| Formula | Space group | Case | Method | Remark | Result |
|---|---|---|---|---|---|
| ordered GeTe$_{0.75}$Se$_{0.25}$ | P2/c | (010) surface | band alignment in G0W0 (on r2SCAN's bands) | about 0.4 eV more on a face of like energy; the crystal distorts in a learned potential | margin for making hydrogen at pH 7 by G0W0 -0.41 eV |
| Li2Cd3O4 | R-3m | (10-17) surface, against: water | band alignment in G0W0 (on r2SCAN's bands) | - | margin for making hydrogen at pH 7 by G0W0 0.39 eV; margin for making oxygen at pH 7 by G0W0 0.45 eV; limiting margin for splitting neutral water by G0W0 0.39 eV |